DFT results

[PBE] tetragonal CuNiCoMo [I-4m2], (100) surface plane, film thickness 3.6 Å: surface formation energy = 2.03 J/m^2